Computed values

Calculations on Cs3OBr [P63/mmc, #194] with r²SCAN+rVV10 shifted to the HSE06 gap yield a photon energy at which the direct absorption coefficient reaches 1 μm⁻¹ of 3.23 eV, a calculated optical absorption onset relative to E_g of 0.22 eV, a photon energy at which the direct absorption coefficient reaches 10 μm⁻¹ of 4.29 eV, an α_dir(589 nm) of 0.00 per μm and a η_max of an ideal 0.5 μm thick solar cell (direct transitions only) of 2.5 %.
With r²SCAN+rVV10 shifted to the HSE06 gap, we obtain for ScMgNaBr6 [P-31c, #163] a photon energy at which the direct absorption coefficient reaches 1 μm⁻¹ of 4.56 eV, a calculated optical absorption onset relative to E_g of 0.03 eV, a photon energy at which the direct absorption coefficient reaches 10 μm⁻¹ of 4.67 eV, an α_dir(589 nm) of 0.00 per μm and a η_max of an ideal 0.5 μm thick solar cell (direct transitions only) of 0.0 %.
Calculations on Li4P2O7 [C2/c, #15] with r²SCAN shifted to the HSE06 gap yield a photon energy at which the direct absorption coefficient reaches 1 μm⁻¹ of 8.51 eV, a calculated optical absorption onset relative to E_g of 0.96 eV, a photon energy at which the direct absorption coefficient reaches 10 μm⁻¹ of 9.19 eV, an α_dir(589 nm) of 0.00 per μm and a η_max of an ideal 0.5 μm thick solar cell (direct transitions only) of 0.0 %.
Calculations on Re2KCsO8 [R-3m, #166] with r²SCAN shifted to the HSE06 gap yield a photon energy at which the direct absorption coefficient reaches 1 μm⁻¹ of 6.05 eV, a calculated optical absorption onset relative to E_g of 0.10 eV, a photon energy at which the direct absorption coefficient reaches 10 μm⁻¹ of 6.05 eV, an α_dir(589 nm) of 0.00 per μm and a η_max of an ideal 0.5 μm thick solar cell (direct transitions only) of 0.0 %.
With r²SCAN shifted to the HSE06 gap, we obtain for SrLa2PtO5 [P4/mbm] a photon energy at which the direct absorption coefficient reaches 1 μm⁻¹ of 4.19 eV, a calculated optical absorption onset relative to E_g of 0.37 eV, a photon energy at which the direct absorption coefficient reaches 10 μm⁻¹ of 4.36 eV, an α_dir(589 nm) of 0.00 per μm and a η_max of an ideal 0.5 μm thick solar cell (direct transitions only) of 0.0 %.
Calculations on EuCaI4 [P2/m, #10] with r²SCAN+rVV10 shifted to the HSE06 gap yield a photon energy at which the direct absorption coefficient reaches 1 μm⁻¹ of 3.13 eV, a calculated optical absorption onset relative to E_g of 0.07 eV, a photon energy at which the direct absorption coefficient reaches 10 μm⁻¹ of 6.61 eV, an α_dir(589 nm) of 0.00 per μm and a η_max of an ideal 0.5 μm thick solar cell (direct transitions only) of 3.3 %.
Calculations on ZnLiKP2O7 [Pmc21, #26] with r²SCAN shifted to the HSE06 gap yield a photon energy at which the direct absorption coefficient reaches 1 μm⁻¹ of 7.24 eV, a calculated optical absorption onset relative to E_g of 0.90 eV, a photon energy at which the direct absorption coefficient reaches 10 μm⁻¹ of 7.93 eV, an α_dir(589 nm) of 0.00 per μm and a η_max of an ideal 0.5 μm thick solar cell (direct transitions only) of 0.0 %.
With r²SCAN shifted to the HSE06 gap, we obtain for LaYO2(O2) [Cm] a photon energy at which the direct absorption coefficient reaches 1 μm⁻¹ of 5.62 eV, a calculated optical absorption onset relative to E_g of 0.10 eV, a photon energy at which the direct absorption coefficient reaches 10 μm⁻¹ of 5.88 eV, an α_dir(589 nm) of 0.00 per μm and a η_max of an ideal 0.5 μm thick solar cell (direct transitions only) of 0.0 %.
With r²SCAN+rVV10 shifted to the HSE06 gap, we obtain for Li2C2O2N8·4H2O [P-1, #2] a photon energy at which the direct absorption coefficient reaches 1 μm⁻¹ of 4.68 eV, a calculated optical absorption onset relative to E_g of 0.25 eV, a photon energy at which the direct absorption coefficient reaches 10 μm⁻¹ of 4.68 eV, an α_dir(589 nm) of 0.00 per μm and a η_max of an ideal 0.5 μm thick solar cell (direct transitions only) of 0.0 %.
With r²SCAN shifted to the HSE06 gap with spin–orbit coupling, we obtain for Bi2S3O12 [C2/c, #15] a photon energy at which the direct absorption coefficient reaches 1 μm⁻¹ of 4.90 eV, a calculated optical absorption onset relative to E_g of 0.01 eV, a photon energy at which the direct absorption coefficient reaches 10 μm⁻¹ of 4.99 eV, an α_dir(589 nm) of 0.00 per μm and a η_max of an ideal 0.5 μm thick solar cell (direct transitions only) of 0.0 %.
Calculations on Tl2NaBr3 [Immm, #71] with r²SCAN+rVV10 shifted to the HSE06 gap yield a photon energy at which the direct absorption coefficient reaches 1 μm⁻¹ of 3.45 eV, a calculated optical absorption onset relative to E_g of 0.44 eV, a photon energy at which the direct absorption coefficient reaches 10 μm⁻¹ of 4.09 eV, an α_dir(589 nm) of 0.00 per μm and a η_max of an ideal 0.5 μm thick solar cell (direct transitions only) of 1.3 %.
Calculations on SrAg2MgF6 [P21/c] with r²SCAN shifted to the HSE06 gap yield a photon energy at which the direct absorption coefficient reaches 1 μm⁻¹ of 4.99 eV, a calculated optical absorption onset relative to E_g of 0.82 eV, a photon energy at which the direct absorption coefficient reaches 10 μm⁻¹ of 6.99 eV, an α_dir(589 nm) of 0.00 per μm and a η_max of an ideal 0.5 μm thick solar cell (direct transitions only) of 0.0 %.